First-principles data

We ran r2SCAN+rVV10 on Re2MoTe6 (C2/m, monoclinic) (under an applied pressure of 6 GPa) and found that its first-shell Mo bond distance (max.) is 3.353 Å and its relative volume change is -10.39 %.
We ran HSEsol on CdZnS2 (Amm2, orthorhombic) and found that its strong-absorption edge at α = 10 × 10⁴ cm⁻¹ is 3.260 eV, its reflectivity R(λ = 589 nm) is 22.08 %, its real refractive index (589 nm) is 2.772, its absorption index k at 589 nm is 0.051, its real refractive index (193 nm) is 2.070 and its absorption index k at 193 nm is 1.813.
We ran SevenNet-0 (machine-learned potential) on Pb3HgSe2Te2 (R-3m, rhombohedral) (remark: without LO-TO splitting) and found that its top zone-centre optical mode is 128 cm^-1.
We ran PBEsol on CaPuO4 (R-3m) (remark: doubtful) and found that its N(E) within ~0.2 eV of EF is 0.856 states/eV per atom, its electron spin polarization in an energy window around EF is 100 % and its maximum site-projected spin moment is 1.967 Bohr magnetons.